DFT results

[HSE06 hybrid DFT] ScBi3O6 (space group P21/c), (010) surface, 12.3 Å film (remark: doubtful: the cell may not be fully relaxed): distance between the film's outermost nuclei = 11.01 Å, shortest distance between two atoms = 1.973 Å
[DFT (PBEsol)] CaMnAsH (space group P4/nmm), (100) surface, 5.7 Å film: distance between the film's outermost nuclei = 4.102 Å, shortest distance between two atoms = 2.165 Å
[r2SCAN meta-GGA] Ca3 La4 (space group I4/mmm, no. 139), (101) surface plane, 3.7 Å film (remark: doubtful: the cells may differ in a second way, such as a distortion that only some of them made, so their differences needn't come from the stated change): distance between the film's outermost nuclei = 3.152 Å
[HSE06 hybrid DFT] H4 Na2 Pd1 (space group I4/mmm, no. 139), (101) surface plane, 12.3 Å film: distance between the film's outermost nuclei = 10.05 Å, shortest distance between two atoms = 1.639 Å
[HSE06 hybrid DFT] Cu1 H6 Ir1 K2 (space group P-3m1, no. 164), (11-20) surface plane, 11.3 Å film: distance between the film's outermost nuclei = 10.71 Å, shortest distance between two atoms = 1.667 Å
[r2SCAN meta-GGA] Cl1 H1 Li2 (space group R-3m, no. 166), (11-20) surface plane, 11.6 Å film (remark: doubtful): distance between the film's outermost nuclei = 10.81 Å, shortest distance between two atoms = 1.931 Å
[DFT (PBEsol)] ZrTiMn4 (space group P-3m1), (10-10) surface, 4.1 Å film (remark: doubtful): distance between the film's outermost nuclei = 3.257 Å
[r2SCAN meta-GGA] TiVCrMn (space group P4mm), (110) surface, 4.1 Å film (remark: doubtful: the cells may be in different spin or electronic states, so their differences needn't come from the stated change): distance between the film's outermost nuclei = 2.340 Å, shortest distance between two atoms = 2.223 Å
[DFT (PBEsol)] BaAgAlH6 (space group F-43m), (110) surface, 10.8 Å film: distance between the film's outermost nuclei = 10.53 Å, shortest distance between two atoms = 1.652 Å
[r2SCAN meta-GGA] LaTa2Fe3 (space group P4/mmm), (110) surface, 4.3 Å film: distance between the film's outermost nuclei = 3.178 Å
[HSE06 hybrid DFT] Cs1 H2 N1 (space group P21/m, no. 11), (010) surface plane, 10.4 Å film: distance between the film's outermost nuclei = 10.39 Å, shortest distance between two atoms = 1.022 Å
[DFT (PBEsol)] Fe4 Ni5 (space group Immm, no. 71), (010) surface plane, 17.6 Å film (remark: doubtful: a label or description may not fit the structure that was computed): distance between the film's outermost nuclei = 16.39 Å